Formula	Symmetry	expt.	Functional	Result
monoclinic Ba3Si2As4	C2/c	-	DFT-r2SCAN	density 4.61 g/cm³; energy above competing phases -13 meV/atom; cohesive energy 3.99 eV/atom
Cu63Sn	Fm-3m	-	DFT-r2SCAN	density 9.21 g/cm³; energy above competing phases 9 meV/atom; cohesive energy 3.88 eV/atom; states at Fermi level 0.30 per eV per atom
rhombohedral GdScO2	R-3m	-	DFT-r2SCAN	density 5.59 g/cm³; energy above competing phases 101 meV/atom; cohesive energy 6.52 eV/atom
ZrTa2C2	P-3m1	-	DFT-r2SCAN	density 11.61 g/cm³; energy above competing phases 106 meV/atom; cohesive energy 8.08 eV/atom; states at Fermi level 0.33 per eV per atom
hexagonal ScBC	P63/mmc	-	DFT-r2SCAN	density 4.20 g/cm³; cohesive energy 6.60 eV/atom; states at Fermi level 0.116 per eV per atom
α-NaVO2	-	-	DFT-r2SCAN	density 4.26 g/cm³; energy above competing phases -45 meV/atom
tetragonal Ni(VO)2(PO4)2·4H2O	I4/m	-	r2SCAN+U	density 2.91 g/cm³; energy above competing phases -6 meV/atom
Ca3Pt2P3	Cmcm	-	DFT-r2SCAN	density 6.18 g/cm³; energy above competing phases 49 meV/atom; cohesive energy 4.71 eV/atom; states at Fermi level 0.25 per eV per atom
orthorhombic Mg2Si	Pnma	Mg2Si (Fm-3m): density 1.94 g/cm³ (300 K)	DFT-r2SCAN	density 2.17 g/cm³; energy above competing phases 89 meV/atom; cohesive energy 2.81 eV/atom; states at Fermi level 0.12 per eV per atom
monoclinic Ba2Sb3	P21/c	-	r2SCAN+rVV10	density 5.68 g/cm³; energy above competing phases -13 meV/atom; cohesive energy 3.62 eV/atom
Hg3SeS2	Cc	-	r2SCAN+rVV10	density 7.73 g/cm³; energy above competing phases 38 meV/atom; cohesive energy 2.05 eV/atom; states at Fermi level 0.01 per eV per atom
tetragonal NiIr2	I4/mmm	-	DFT-r2SCAN	density 18.80 g/cm³; energy above competing phases 55 meV/atom; cohesive energy 6.26 eV/atom; states at Fermi level 1.00 per eV per atom